Relaxed structures from a DFT study of cleavage through a sheet of Cl on N sites in the (100) plane of TiN (Fm-3m); 2.79 Cl per nm² or 1 per 4 primitive cells of the plane, neutral cell, cut between atomic planes 2.12 Å apart, with Ti and N outermost on both sides

They can include metastable forms, forms that only their symmetry keeps from distorting, and reference structures, such as a clean host or a free molecule. Many lattices were held, and may come from another functional. Learned potentials proposed many of the starting structures, and made any amorphous part.

A slab (1 Cl, 23 N and 24 Ti atoms), relaxed in r2SCAN with the first 16 atoms held:
48
Lattice="5.9841 0 0 0 5.9841 0 0 0 23.1" pbc="T T F"
Ti 0 0 10.481
Ti 2.993 0 10.481
N 1.496 1.496 10.481
N 4.489 1.496 10.481
Ti 0 2.992 10.481
Ti 2.993 2.992 10.481
N 1.496 4.488 10.481
N 4.489 4.488 10.481
N 0 0 12.597
N 2.993 0 12.597
Ti 1.496 1.496 12.597
Ti 4.489 1.496 12.597
N 0 2.992 12.597
N 2.993 2.992 12.597
Ti 1.496 4.488 12.597
Ti 4.489 4.488 12.597
N 1.496 1.496 6.206
N 4.489 1.496 6.206
N 1.496 4.488 6.206
N 4.489 4.488 6.206
Ti 0 0 6.376
Ti 2.993 0 6.376
Ti 0 2.992 6.376
Ti 2.993 2.992 6.376
N 0 0 8.362
N 2.993 0 8.36
Ti 1.497 1.495 8.384
Ti 4.488 1.495 8.384
N 0 2.992 8.362
N 2.993 2.992 8.362
Ti 1.497 4.488 8.384
Ti 4.488 4.488 8.384
Ti 2.993 0 14.648
Ti 0 2.992 14.639
Ti 0 0 14.71
N 1.497 1.495 14.724
N 4.488 1.495 14.724
Ti 2.993 2.992 14.71
N 1.497 4.488 14.724
N 4.488 4.488 14.724
Ti 1.543 1.45 16.726
Ti 4.442 1.45 16.726
Ti 1.543 4.534 16.726
Ti 4.442 4.534 16.726
N 2.993 0 16.839
N 0 0 16.887
N 2.993 2.992 16.887
Cl 0 2.992 18.367

A periodic cell of the crystal with a sheet of the guest (Ti24N23Cl), relaxed in r2SCAN:
{"group": "P4/mmm", "cell": {"a": 5.984, "c": 12.872}, "sites": [["Cl", "1b", 0, 0, 0.5], ["N", "1d", 0.5, 0.5, 0.5], ["N", "2e", 0, 0.5, 0.5], ["N", "2g", 0, 0, 0.1594], ["N", "2h", 0.5, 0.5, 0.1655], ["N", "4i", 0, 0.5, 0.1653], ["N", "4j", 0.2513, 0.2513, 0], ["N", "8r", 0.2484, 0.2484, 0.3325], ["Ti", "1a", 0, 0, 0], ["Ti", "1c", 0.5, 0.5, 0], ["Ti", "2f", 0, 0.5, 0], ["Ti", "2g", 0, 0, 0.3118], ["Ti", "2h", 0.5, 0.5, 0.3311], ["Ti", "4i", 0, 0.5, 0.3317], ["Ti", "4k", 0.2743, 0.2743, 0.5], ["Ti", "8r", 0.251, 0.251, 0.1652]]}
